Compound; Space group; System; Method; Remark; Result
SnS2; R-3m; +0.8% biaxial strain in the (0001) plane; rev-vdW-DF2; -; average volume per atom 23.4 Å3/atom
GaHgAsS; R3m, rhombohedral; -; DFT (PBEsol); without LO-TO splitting; top zone-centre optical mode 317 cm^-1